Crystal & Case & Method & Remark & Harmonic wavenumber of the guest with the glass held still (highest mode) [cm-1] & Harmonic wavenumber of the guest with the glass held still (2nd highest mode) [cm-1] & Harmonic wavenumber of the guest with the glass held still (3rd highest mode) [cm-1] \\
\hline
vitreous SiO$_{2}$ & one Xe atom, at one cell's lowest site, centred 3.23 Å from the nearest atom of the undisturbed glass, closest contact Xe to O 3.31 Å, at rest & r²SCAN+rVV10 & a learned potential made the glass & 70 & 60 & 30 \\